K2Te3 (Pnma), Rb substituting for K, 1 in 24 / r2SCAN+rVV10 (remark: doubtful: it includes the strain energy of another functional's geometry) / substitution energy -0.03 eV
Sr2SeBr2, Te_Br in a sheet, 1 in 14 / DFT-LDA (remark: doubtful: it includes the strain energy of another functional's geometry) / substitution energy 3.70 eV
AlAg2AsS4 (P1), Zn_As, 1 in 4 / optB88-vdW (remark: doubtful: it includes the strain energy of another functional's geometry) / substitution energy -1.44 eV
BaTiO3 (Amm2), Cd substituting for Ti, 1 in 8 / r2SCAN+D3(BJ)-ATM (remark: doubtful: it includes the strain energy of another functional's geometry) / substitution energy 9.91 eV
Mg2SiO4 (magnesium orthosilicate) (Cmc2_1), Sc_Mg (4-fold site), 1 in 12 / DFT-LDA (remark: doubtful: it includes the strain energy of another functional's geometry) / substitution energy 0.76 eV
Heusler AlCo2Nb, Mo_Nb, 1 in 8 / MACE-MPA-0 (machine-learned potential) / substitution energy 0.77 eV
KZnSb (P-6m2), In substituting for Zn, 1 in 8 / MACE-MPA-0 (machine-learned potential) / substitution energy 0.58 eV
InLaF6 (Fm-3m), O_F, 1 in 24 / r²SCAN / substitution energy 4.42 eV
ZnCuLaMg (F-43m), Au_Mg, 1 in 8 / GGA-PBEsol / substitution energy -0.17 eV
Pd4TiHf2As4 (P1), Zr_Hf (15-fold site), 1 in 6 / optB86b-vdW (remark: doubtful: it includes the strain energy of another functional's geometry) / substitution energy -0.29 eV
TaS2, Br substituting for S in a sheet, 1 in 24 / PET-OMAD-S (machine-learned potential) / substitution energy 0.05 eV
geikielite (MgTiO3) (R-3), Bi substituting for Mg, 1 in 8 / MACE-MPA-0 (machine-learned potential) / substitution energy 4.49 eV
RhTa5 (P4/mmm), Mn_Ta (site 2 of 3), 1 in 20 / HSE / substitution energy 0.46 eV
In3Ir2TiZr2 (Amm2), Nb_Zr, 1 in 6 / vdW-DF3-opt2 (remark: doubtful: it includes the strain energy of another functional's geometry) / substitution energy 1.16 eV
TiSn4S5Se5 (P3m1), Br substituting for Se (site 3 of 5), 1 in 15 / HSE06+D3(BJ) (remark: doubtful: it includes the strain energy of another functional's geometry) / substitution energy -0.03 eV
Hf4BN2 (Cmcm), P substituting for N, 1 in 12 / r²SCAN / substitution energy 2.59 eV
NiCuLaGe2 (Cmme), Al_Ge (5-fold site), 1 in 12 / r2SCAN+SOC (remark: doubtful: it includes the strain energy of another functional's geometry) / substitution energy 0.72 eV
MoP2 (Cmc21), Rh substituting for Mo, 1 in 12 / r²SCAN / substitution energy 1.11 eV
ordered Hf0.2Zr0.8Zn (P4/mmm), Ta_Hf, 1 in 4 / HSE (remark: doubtful: it includes the strain energy of another functional's geometry) / substitution energy 0.93 eV
ordered Cd0.125Hg0.875Te (Cm), Se_Te (site 3 of 8), 1 in 24 / GGA-PBEsol / substitution energy -0.07 eV
ordered Ge0.5Si2.5C (P3m1), S_C (next to 4 Si), 1 in 8 / GGA-PBEsol (remark: doubtful: the cell, or its vacuum, may be too small for this result) / substitution energy -0.70 eV
3R-copper indium oxide, Zn_In, 1 in 7 / SevenNet-0 (machine-learned potential) / substitution energy 0.91 eV
Ga3PdPt4La2 (C222), Sn_Ga (8-fold site), 1 in 9 / GGA-PBEsol / substitution energy -0.12 eV
BaBiO3 (barium bismuthate) (R3), P_Bi (site 2 of 2), 1 in 8 / HSE / substitution energy -3.26 eV